formula	case	theory	remark	energy of molecular adsorption, with negative values meaning bound [eV]
amorphous SiO2 with 4.1×10¹⁴ OH/cm²	tetrakis(dimethylamido)hafnium adsorbed on a full inhibitor layer of butanoic acid (bound by nPrCOOH + OH* → C4H7O2* + H2O; 3.4 per nm²), less one molecule per cell,, A = 1.45 nm² per cell	r2SCAN+rVV10	not checked against measurements; one patch of a glass that a learned potential made; the slab has a lower form	-1.03